Simulation summary

Within BEEF-vdW, CrAl (Pm-3m, no. 221) (remark: not the ground state) is found to have a volume of 14.0 Å³ per atom.
ordered GaP0.4As0.6 (R3m, no. 160) was studied in GFN1-xTB (tight binding), where its volume equals 23.3 Å³ per atom.
Within HISS, AlB2P3 (P3m1, no. 156) is found to have a volume of 14.2 Å³ per atom.
ordered In0.8Al0.2P0.4As0.6 (R3m, no. 160) was studied in r2SCAN meta-GGA, where its volume equals 26.2 Å³ per atom.